| Compound | System | Method | Remark | Result |
|---|---|---|---|---|
| amorphous SiO2 surface with an OH density of 4.1 nm⁻² | etch step (*O)3SiF + HF(g) + H2O(g) → (*O)2SiF2 + *OH + H2O(g) (HF breaking the Si-O back bond, with H2O as the proton's relay), initial Si site coordination: 1 F at 1.59 Å + 3 O at 1.60/1.62/1.63 Å, A_cell = 1.45 nm² | RPBE//r²SCAN+rVV10 | r2SCAN+rVV10 missed its lab check on barriers; a higher saddle may lie on the way; one patch of a glass that a learned potential made; one site of one small amorphous model; the reference surface relaxed to a lower form; the surface is metastable, as it has a lower form | activation barrier (from the adsorbed state) 0.87 eV; transition-state energy (relative to the separated reactants) 0.12 eV; reverse barrier (from the adsorbed products) 0.98 eV |
| bare W(110) slab | reaction [S]* + Mo(PhEt)2 → [S]Mo(PhEt)* + PhEt (Mo(PhEt)2 = bis(ethylbenzene)molybdenum) at a full inhibitor layer of butanethiol (bound by BuSH → C4H9* + S* + ½ H2; 2.7 per nm²), 1.48 nm² supercell | optB88-vdW//r²SCAN+rVV10 | not checked against measurements; from a constrained structure, not a true saddle | activation barrier (from the adsorbed state) 2.38 eV |
| Si(111), with one H on each top Si atom | etch step (*Si)SiH2Cl + HF(g) → *SiH + SiH2ClF(g) (HF breaking the last Si-Si back bond), 1.15 nm² cell | r²SCAN+rVV10 | this method missed its lab check on barriers | activation barrier (from the adsorbed state) 1.49 eV; transition-state energy (relative to the separated reactants) 1.24 eV; reverse barrier (from the adsorbed products) 2.53 eV |
| bare Ru(0001) slab | reaction CoCp(CO)2 → C7H4CoO2* + H* (by C-H scission; CoCp(CO)2 = dicarbonyl(cyclopentadienyl)cobalt), 1.01 nm² supercell | optB88-vdW//r²SCAN+rVV10 | r2SCAN+rVV10 missed its lab check on barriers; a lower path may exist | activation barrier (from the adsorbed state) 0.72 eV; transition-state energy (relative to the separated reactants) -2.42 eV |